corundum-type V2O3 (R-3c): calculated and measured properties

C44: experiment: 80 GPa (trigonal, single crystal, 293 K, ultrasonic) | calculated: AM05 164 GPa; r2SCAN+D4 99.5 GPa; vdW-DF2 109 GPa; rVV10 126 GPa; rev-vdW-DF2 136 GPa; LDA 152 GPa; HSE06 97.8 GPa; PBE0 97.5 GPa; PBE+D3 138 GPa; PBEsol 166 GPa; PBE 131 GPa; r2SCAN 96.4 GPa; BEEF-vdW 119 GPa; r2SCAN+rVV10 101 GPa
C13: experiment: 150 GPa (high-temperature metallic phase, 273 K) | calculated: r2SCANh 170 GPa; PBE 168 GPa; HSE06 166 GPa; r2SCAN+rVV10 167 GPa; rVV10 169 GPa; RPBE 149 GPa; r2SCAN 153 GPa; HSEsol 183 GPa; r2SCAN+D4 161 GPa; AM05 201 GPa; PBE0 167 GPa; revPBE+D3 177 GPa; PBEsol 205 GPa; LDA 216 GPa